TM run on Co2Si3, (0001) surface slab, ~9 Å thick, outermost Si replaced by Ge finished: work function φ = 4.76 eV
GGA-PBEsol run on AuTa4C2P (#187), neutral antisite C on the Au sublattice (C_{Au}), 32-atom supercell, referenced to the pure elements finished: defect formation enthalpy ΔH_f = 3.34 eV
HSE run on Al2Ru3Ta(110) (#123), d_slab = 6.5 Å finished: calculated energy gap = 0.00 eV
HISS run on FeRaLiF6 (#149) finished: net magnetization = 0.56 μ_B/atom
GGA-PBEsol run on monoclinic WO3 (P21/c), In substituting for W (site 2 of 2), 1 in 8 (remark: doubtful) finished: total magnetic moment per cell = 3 Bohr magnetons
PET-MAD-S 1.6 (machine-learned potential) run on CuPtLa2Ge4 (#38) finished: bulk modulus B = 80 GPa
r2SCAN+SOC run on Zn2AgSc (#225), La atom occupying a Sc lattice site (La_{Sc}), 1-in-8 replacement finished: density of electronic states g(E) within roughly 0.4 eV on either side of the Fermi level = 0.383 states/eV per atom
PET-OMat-S (machine-learned potential) run on Ti5S4(110) (#87), d_slab = 13.2 Å finished: surface energy = 0.63 J/m²
GGA-PBEsol run on CuSrGe(100) (#109), d_slab = 8.6 Å finished: density of electronic states g(E) within roughly 0.2 eV on either side of the Fermi level = 0.566 states/eV per atom
r²SCAN run on Co4Cu (I4/mmm), neutral Co vacancy (next to 12 Co), 25-atom cell finished: density of electronic states g(E) within roughly 0.4 eV on either side of the Fermi level = 0.793 states/eV per atom, near-E_F spin polarization = -66.54 %, total magnetic moment per cell = 35.11 Bohr magnetons, largest local magnetic moment (spin contribution) = 1.987 Bohr magnetons
r²SCAN run on Al2RhNb, (110) surface slab, around 8 Å in thickness, indices relative to the ordered structure's axes, outermost Al exchanged for Cu finished: density of electronic states g(E) within roughly 0.2 eV on either side of the Fermi level = 0.815 states/eV per atom
HISS run on HgRbF2Br(110) (#11), d_slab = 7.8 Å finished: calculated energy gap = 4.67 eV
r²SCAN run on Sr3MgY3S8 (R-3m), neutral Sr vacancy, 30-atom cell finished: density of electronic states g(E) within roughly 0.4 eV on either side of the Fermi level = 0.000 states/eV per atom
LDA run on GaPO2S2 (P1), neutral Cu interstitial, 36-atom cell, from the pure elements (remark: doubtful: it includes the strain energy of another functional's geometry) finished: defect formation enthalpy ΔH_f = 1.90 eV
r²SCAN run on TaW2Mo (Fm-3m), (110) surface, 9.0 Å film finished: mean nearest-neighbour (NN) spacing = 2.693 Å, separation of the film's two opposite outermost atomic planes = 6.797 Å, minimum interatomic distance = 2.673 Å
HSE06+D3(BJ) run on Te2Se (#160) (remark: doubtful) finished: electron effective mass = 0.12 m_0